Calculated properties

Formula & Case & Functional & Remark & Result \\
\hline
H-transfer step from adsorbed SiH3N(CH3)2 to the Mo(110) surface, SiH3N(CH3)2* → SiH2N(CH3)2* + H* & - & harmonic transition-state theory on RPBE//rev-vdW-DF2 & it probably has a faster way to split & log10 of the forward rate constant in s⁻¹ (200 °C) 12.7; log10 of the forward rate constant in s⁻¹ (300 °C) 12.8; log10 of the forward rate constant in s⁻¹ (400 °C) 12.9; log10 of the backward rate constant in s⁻¹ (300 °C, per site at unit coverages) 9.9; log10 of the reaction probability per collision from the gas (300 °C) 0.0 \\
N-transfer step from adsorbed NBN to the Ru(10-15) surface, NBN* → BN* + N* & - & harmonic transition-state theory on RPBE//rev-vdW-DF2 & the barrier may be too low, as DFT didn't follow the whole path & log10 of the forward rate constant in s⁻¹ (200 °C) 1.8; log10 of the forward rate constant in s⁻¹ (300 °C) 3.7; log10 of the forward rate constant in s⁻¹ (400 °C) 5.1; log10 of the backward rate constant in s⁻¹ (300 °C, per site at unit coverages) -2.1 \\
H-transfer step from adsorbed CH3NC to the Rh(111) surface, CH3NC* → CH2NC* + H* & - & harmonic transition-state theory on optB88-vdW//rev-vdW-DF2 & the same calculation in rev-vdW-DF2 missed its lab check on barriers & log10 of the forward rate constant in s⁻¹ (200 °C) 1.9; log10 of the forward rate constant in s⁻¹ (300 °C) 3.5; log10 of the forward rate constant in s⁻¹ (400 °C) 4.6; log10 of the backward rate constant in s⁻¹ (300 °C, per site at unit coverages) 5.4 \\
the reaction Ir(EtCp)(chd)* → Ir(EtCp)* + chd* on Ir(111) & chd: 1,3-cyclohexadiene & harmonic transition-state theory on rev-vdW-DF2 & this method missed its lab check on barriers; the path may rise further; only an estimate, as no saddle converged & log10 of the forward rate constant in s⁻¹ (200 °C) 7.0; log10 of the forward rate constant in s⁻¹ (300 °C) 8.1; log10 of the forward rate constant in s⁻¹ (400 °C) 8.9; log10 of the backward rate constant in s⁻¹ (300 °C, per site at unit coverages) -19.1; log10 of the reaction probability per collision from the gas (300 °C) -0.1 \\
the reaction SiI3OCH(CH3)2* → CH3CH(CH3)O* + SiI3* on Si-terminated C54-TiSi2(111) & - & harmonic transition-state theory on RPBE//rev-vdW-DF2 & only an estimate, as no saddle converged; the reactant is unbound in this method, so this means little & log10 of the forward rate constant in s⁻¹ (200 °C) 1.0; log10 of the forward rate constant in s⁻¹ (300 °C) 3.1; log10 of the forward rate constant in s⁻¹ (400 °C) 4.5 \\
CHCHCHC(C)C* dissociation into CHCHCH* and CCC* on the Ni/Si-terminated NiSi(111) surface & - & harmonic transition-state theory on r²SCAN+rVV10//rev-vdW-DF2 & the same calculation in rev-vdW-DF2 missed its lab check on barriers & log10 of the forward rate constant in s⁻¹ (200 °C) 4.8; log10 of the forward rate constant in s⁻¹ (300 °C) 6.3; log10 of the forward rate constant in s⁻¹ (400 °C) 7.3; log10 of the backward rate constant in s⁻¹ (300 °C, per site at unit coverages) -0.8 \\
reaction Mo(CO)6* → Mo(CO)5* + CO* on Si-terminated tetragonal MoSi2(112) precovered with 15.7 Si per nm² & simulation cell of 1.65 nm² in the surface plane & harmonic transition-state theory on rev-vdW-DF2 & this method missed its lab check on clean surfaces' barriers; the surface itself rearranges; the layer rearranges into a lower form than its reference; the barrier may be far too high, as the path may not begin at the reactant's lowest pose; the search may have missed a lower arrangement of the layer; the layer is metastable; the barrier may be far too high, as the top wasn't joined to the reactant; no saddle, as the path falls straight to the products & log10 of the forward rate constant in s⁻¹ (200 °C) 6.3; log10 of the forward rate constant in s⁻¹ (300 °C) 7.3; log10 of the forward rate constant in s⁻¹ (400 °C) 8.0; log10 of the backward rate constant in s⁻¹ (300 °C, per site at unit coverages) 4.6 \\
the reaction AlCl3* → AlCl2* + Cl* on W(110) & - & harmonic transition-state theory on RPBE//rev-vdW-DF2 & it probably has a faster way to split & log10 of the forward rate constant in s⁻¹ (200 °C) 11.1; log10 of the forward rate constant in s⁻¹ (300 °C) 11.4; log10 of the forward rate constant in s⁻¹ (400 °C) 11.6; log10 of the reaction probability per collision from the gas (300 °C) 0.0 \\